First-principles data

c-BP, V_P, [defect] = 1×10²⁰ cm⁻³, q = +1, ignoring scattering from mobile carriers
functional: HSE06 (partly with r²SCAN force constants) + T-matrix and Boltzmann transport
remark: the same calculation in r2SCAN missed its lab check on dopants that give free carriers; from a small supercell, whose images affect the defect strongly; a lower structure may have been missed; this charge state may not be the stable one
average phonon-defect scattering rate at 1.5 THz: 0.31 ns⁻¹
average phonon-defect scattering rate at 2 THz: 1.0 ns⁻¹
average phonon-defect scattering rate at 3 THz: 5.8 ns⁻¹
average phonon-defect scattering rate at 4 THz: 23 ns⁻¹
average phonon-defect scattering rate at 6 THz: 190 ns⁻¹
average phonon-defect scattering rate at 8 THz: 180 ns⁻¹

alpha-quartz SiO2 (space group P3221), As on Si's site next to interstitial H, net spin 1 μB at charge -1 and 0 μB at charge -2, in a metastable form at charge -2
functional: HSE06
remark: it has rearranged away from the named sites; one charge is never the lowest (negative U); the pair isn't bound at some charges; one vibration describes it poorly; such barriers missed their lab check, and real ones can be far lower
classical electron trapping barrier from configuration-coordinate potential energy curves, defect charge -1 before capture: 0.29 eV
ΔEb for e⁻ capture (Marcus), initial charge state -1: 0.25 eV

gaseous WOI2⁻, doublet, anion of: diiodooxotungsten
functional: ωB97X-D3(BJ)
distance between the tungsten and oxygen atoms: 1.681 Å
W–I interatomic distance (central atom to ligand): 2.635 Å
iodine–tungsten–iodine angle: 132 °
I-W-O bond angle: 114 °

ligand-exchange pathway from SiF₄ + SiH₂Cl₂ to SiClF₃ + SiH₂ClF in the gas phase
functional: ωB97X-D3(BJ)
ΔSr(T = 298 K, P = 1 bar): 17.4 J/(mol K)
ZPE correction to ΔH_rxn: -0.4 kJ mol⁻¹